Computed values

Task: estimate the transition-state theory on r2SCAN+rVV10 result for the reaction O-H* + Hf(OtBu)4 → O-Hf(OtBu)3* + tBuOH (Hf(OtBu)4 = tetrakis(tert-butoxo)hafnium) at a full inhibitor layer of butanethiol (bound by BuSH + OH* → C4H9S* + H2O; 3.3 per nm²) on amorphous HfO2 with 6.7 OH per nm² (1.19 nm² cell, gas at 10 Pa) (remark: not checked against measurements; a surface atom is drawn up, over an unknown barrier; an unconfirmed saddle; crowded by its periodic images; one patch of a glass that a learned potential made; with estimated vibrations).
Answer: log10 of the net rate per site in s⁻¹, ignoring competing reactions (150 °C) -13.2, log10 of the net rate per site in s⁻¹, ignoring competing reactions (250 °C) -12.1 and log10 of the net rate per site in s⁻¹, ignoring competing reactions (350 °C) -11.3

Task: estimate the transition-state theory on rev-vdW-DF2//r2SCAN+rVV10 result for the reaction O-H* + Hf(OtBu)4 → O-Hf(OtBu)3* + tBuOH (Hf(OtBu)4 = tetrakis(tert-butoxo)hafnium) at a full inhibitor layer of trimethoxy(propyl)silane (bound by Si(nPr)(OMe)3 + H* → SiC5H13O2* + CH4O; 2.8 per nm²) on amorphous SiO2 with 4.1 OH/nm² (1.45 nm² cell, gas at 10 Pa) (remark: not checked against measurements; from a constrained structure, not a true saddle; one patch of a glass that a learned potential made; the final products' energy is unknown; the slab has a lower form; with estimated vibrations).
Answer: log10 of the net rate per site in s⁻¹, ignoring competing reactions (150 °C) -60.1, log10 of the net rate per site in s⁻¹, ignoring competing reactions (250 °C) -50.2 and log10 of the net rate per site in s⁻¹, ignoring competing reactions (350 °C) -43.5

Task: estimate the transition-state theory on optB88-vdW//r2SCAN+rVV10 result for the reaction MoCl5 → MoCl4* + Cl* at a full inhibitor layer of bis(dimethylamino)dimethylsilane (bound by SiMe2(NMe2)2 + H* → SiC4H12N* + C2H7N; 2.0 per nm²), less one molecule per cell, on amorphous TiO2 with 4.1 OH/nm² (1.46 nm² cell, gas at 10 Pa) (remark: not checked against measurements; a product has no bond to the surface, and might desorb; from a constrained structure, not a true saddle; one patch of a glass that a learned potential made; the product can fall back, so it assumes a further step that takes 1 s; with estimated vibrations).
Answer: log10 of the net rate per site in s⁻¹, ignoring competing reactions (250 °C) 1.2, log10 of the net rate per site in s⁻¹, ignoring competing reactions (400 °C) -1.2 and log10 of the net rate per site in s⁻¹, ignoring competing reactions (550 °C) -3.5

Task: estimate the transition-state theory on rev-vdW-DF2//r2SCAN+rVV10 result for the reaction MoCl5 → MoCl4* + Cl* at a full inhibitor layer of acetone (bound by acetone → C3H5O* + ½ H2; 4.6 per nm²), less one molecule per cell, on bare Mo(110) (1.54 nm² cell, gas at 10 Pa) (remark: not checked against measurements; from a constrained structure, not a true saddle; other bonds change too; the inhibitors move aside, over an unknown barrier; the product can fall back, so it assumes a further step that takes 1 s; with estimated vibrations).
Answer: log10 of the net rate per site in s⁻¹, ignoring competing reactions (250 °C) -5.1, log10 of the net rate per site in s⁻¹, ignoring competing reactions (400 °C) -4.0 and log10 of the net rate per site in s⁻¹, ignoring competing reactions (550 °C) -3.2

Task: estimate the transition-state theory on HSE06-D3(BJ)//r2SCAN+rVV10 result for the reaction [C4H10O3Si]H* + HfCp(NMe2)3 → [C4H10O3Si]Hf(C5H5)(NMe2)2* + HNMe2 (HfCp(NMe2)3 = (cyclopentadienyl)tris(dimethylamido)hafnium) at a full inhibitor layer of butyltrihydroxysilane (bound by Si(nBu)(OH)3 + NH2* → SiC4H11O3* + NH3; 3.4 per nm²), less one molecule per cell, on amorphous Si3N4 with 4.3 NH2 and 4.3 NH per nm² (1.16 nm² cell, gas at 10 Pa) (remark: not checked against measurements; its edge-sharing tetrahedra may be unusually reactive; one patch of a glass that a learned potential made; the reference layer relaxed to a lower form; the slab has a lower form; with estimated vibrations).
Answer: log10 of the net rate per site in s⁻¹, ignoring competing reactions (150 °C) 4.1, log10 of the net rate per site in s⁻¹, ignoring competing reactions (250 °C) 4.1 and log10 of the net rate per site in s⁻¹, ignoring competing reactions (350 °C) 3.8

Task: estimate the transition-state theory on rev-vdW-DF2//r2SCAN+rVV10 result for the reaction H2 → H* + H* on pristine Co(0001) (0.84 nm² cell, gas at 10 Pa) (remark: r2SCAN+rVV10 missed its lab check on barriers; assumes that the H is carried off).
Answer: log10 of the net rate per site in s⁻¹, ignoring competing reactions (150 °C) 5.2, log10 of the net rate per site in s⁻¹, ignoring competing reactions (250 °C) 5.2, log10 of the net rate per site in s⁻¹, ignoring competing reactions (350 °C) 5.1 and log10 of the net rate per site in s⁻¹, ignoring competing reactions (450 °C) 5.0

Q: What does transition-state theory on optB88-vdW//r2SCAN+rVV10 give for the reaction EtSH → C2H5S* + H* (by C-H scission; EtSH = ethanethiol) on pristine W(110) (1.13 nm² cell, gas at 10 Pa) (remark: r2SCAN+rVV10 missed its lab check on sticking probabilities; assumes that the H is carried off; with estimated vibrations)?
A: The log10 of the net rate per site in s⁻¹, ignoring competing reactions (150 °C) is 4.2, the log10 of the net rate per site in s⁻¹, ignoring competing reactions (250 °C) is 4.5, the log10 of the net rate per site in s⁻¹, ignoring competing reactions (350 °C) is 4.4 and the log10 of the net rate per site in s⁻¹, ignoring competing reactions (450 °C) is 4.4.

Task: estimate the transition-state theory on optB88-vdW//r2SCAN+rVV10 result for the reaction O-[C3H9Si]* + Mo(NtBu)2(NMe2)2 → O-Mo(NtBu)2(NMe2)* + [C3H9Si]NMe2 (Mo(NtBu)2(NMe2)2 = bis(tert-butylimido)bis(dimethylamido)molybdenum) at a full inhibitor layer of (dimethylamino)trimethylsilane (bound by SiMe3(NMe2) + H* → SiC3H9* + C2H7N; 2.7 per nm²) on amorphous Al2O3 with 7.2 OH/nm² (1.11 nm² cell, gas at 10 Pa) (remark: not checked against measurements; crowded by its periodic images; one patch of a glass that a learned potential made; the slab has a lower form; with estimated vibrations).
Answer: log10 of the net rate per site in s⁻¹, ignoring competing reactions (150 °C) -19.2, log10 of the net rate per site in s⁻¹, ignoring competing reactions (250 °C) -16.6 and log10 of the net rate per site in s⁻¹, ignoring competing reactions (350 °C) -14.8

Q: What does transition-state theory on optB88-vdW//r2SCAN+rVV10 give for the reaction AlMe2(OiPr) → AlMe(OiPr)* + Me* (AlMe2(OiPr) = isopropoxodimethylaluminium) at a full inhibitor layer of aniline (bound by aniline → C6H6N* + ½ H2; 1.9 per nm²), less one molecule per cell, on pristine Ru(0001) (1.57 nm² cell, gas at 10 Pa) (remark: not checked against measurements; from a constrained structure, not a true saddle; the product can fall back, so it assumes a further step that takes 1 s; with estimated vibrations)?
A: The log10 of the net rate per site in s⁻¹, ignoring competing reactions (150 °C) is 1.4, the log10 of the net rate per site in s⁻¹, ignoring competing reactions (250 °C) is 1.1 and the log10 of the net rate per site in s⁻¹, ignoring competing reactions (350 °C) is 0.9.

Q: What does transition-state theory on HSE06-D3(BJ)//r2SCAN+rVV10 give for the reaction O-H* + MoCl5 → O-MoCl4* + HCl at a full inhibitor layer of butylphosphonic acid (bound by BuPO3H2 + OH* → PC4H10O3* + H2O; 1.4 per nm²) on amorphous WO3 with 4.1 OH/nm² (model of the native oxide on W) (1.46 nm² cell, gas at 10 Pa) (remark: not checked against measurements; from a constrained structure, not a true saddle; one patch of a glass that a learned potential made; the products lie above the transition state; the separated products may be too high; with estimated vibrations)?
A: The log10 of the net rate per site in s⁻¹, ignoring competing reactions (250 °C) is -2.9, the log10 of the net rate per site in s⁻¹, ignoring competing reactions (400 °C) is -2.0 and the log10 of the net rate per site in s⁻¹, ignoring competing reactions (550 °C) is -1.6.

Q: What does transition-state theory on rev-vdW-DF2//r2SCAN+rVV10 give for the reaction [C6H6N]* + Ru(tmm)(CO)3 → [C6H6N]Ru(tmm)(CO)2* + CO (Ru(tmm)(CO)3 = tricarbonyl(trimethylenemethane)ruthenium) at a full inhibitor layer of aniline (bound by aniline + OH* → C6H6N* + H2O; 3.8 per nm²) on disordered RuO2 layer on Ru(0001), with 3.8 OH per nm² (a model of ruthenium's native oxide) (1.57 nm² cell, gas at 10 Pa) (remark: not checked against measurements; from a constrained structure, not a true saddle; its electronic state is in doubt; one patch of a glass that a learned potential made; the final products' energy is unknown; with estimated vibrations)?
A: The log10 of the net rate per site in s⁻¹, ignoring competing reactions (150 °C) is -40.8, the log10 of the net rate per site in s⁻¹, ignoring competing reactions (250 °C) is -33.2 and the log10 of the net rate per site in s⁻¹, ignoring competing reactions (350 °C) is -28.1.

Task: estimate the transition-state theory on optB88-vdW//r2SCAN+rVV10 result for the reaction O-H* + Ru(tmm)(CO)3 → O-Ru(CO)3(tmm·H)* (Ru(tmm)(CO)3 = tricarbonyl(trimethylenemethane)ruthenium) at a full inhibitor layer of aniline (bound by aniline + OH* → C6H6N* + H2O; 4.2 per nm²), less one molecule per cell, on Cu2O(100) with 5.6×10¹⁴ cm⁻² bridging OH (copper native oxide model) (1.43 nm² cell, gas at 10 Pa) (remark: not checked against measurements; from a constrained structure, not a true saddle; the product can fall back, so it assumes a further step that takes 1 s; with estimated vibrations).
Answer: log10 of the net rate per site in s⁻¹, ignoring competing reactions (150 °C) -18.5, log10 of the net rate per site in s⁻¹, ignoring competing reactions (250 °C) -17.6 and log10 of the net rate per site in s⁻¹, ignoring competing reactions (350 °C) -17.0